With r2SCAN+rVV10, we obtain for CrTe3Se8 (P-3m1) (remark: doubtful: it includes the strain energy of another functional's geometry) an excess enthalpy over a mechanical mixture of P-3m1 TeSe2 and P-3m1 CrSe2 of 8.375 meV/atom.